Simulation summary

Calculations on the reaction Ru(cymene)(tmm)* + O* → Ru(CH2C(CH)CH2)(cymene)* + OH* on Ru(0001) (cymene: p-cymene, tmm: trimethylenemethane) with harmonic transition-state theory on rev-vdW-DF2 (remark: this method missed its lab check on barriers) yield a log10 of the forward rate constant in s⁻¹ (200 °C, per site at unit coverages) of 0.6, a log10 of the forward rate constant in s⁻¹ (300 °C, per site at unit coverages) of 2.8, a log10 of the forward rate constant in s⁻¹ (400 °C, per site at unit coverages) of 4.4 and a log10 of the backward rate constant in s⁻¹ (300 °C, per site at unit coverages) of -16.4. Calculations on the reaction CCO* → C2* + O* on Ir(111) with harmonic transition-state theory on r2SCAN+rVV10//rev-vdW-DF2 (remark: the same calculation in rev-vdW-DF2 missed its lab check on barriers) yield a log10 of the forward rate constant in s⁻¹ (200 °C) of -20.8, a log10 of the forward rate constant in s⁻¹ (300 °C) of -15.1, a log10 of the forward rate constant in s⁻¹ (400 °C) of -11.1 and a log10 of the backward rate constant in s⁻¹ (300 °C, per site at unit coverages) of -3.5. Calculations on CHCHCC* → C2H2* + C2* on Mo(111) with harmonic transition-state theory on rev-vdW-DF2 (remark: this method missed its lab check on barriers) yield a log10 of the forward rate constant in s⁻¹ (200 °C) of 7.6, a log10 of the forward rate constant in s⁻¹ (300 °C) of 8.5, a log10 of the forward rate constant in s⁻¹ (400 °C) of 9.2 and a log10 of the backward rate constant in s⁻¹ (300 °C, per site at unit coverages) of 1.7. Calculations on the reaction SiBrCl* → SiBr* + Cl* on Si-terminated tetragonal MoSi2(112) with harmonic transition-state theory on optB88-vdW//rev-vdW-DF2 (remark: the same calculation in rev-vdW-DF2 missed its lab check on barriers) yield a log10 of the forward rate constant in s⁻¹ (200 °C) of 9.2, a log10 of the forward rate constant in s⁻¹ (300 °C) of 9.8 and a log10 of the forward rate constant in s⁻¹ (400 °C) of 10.2.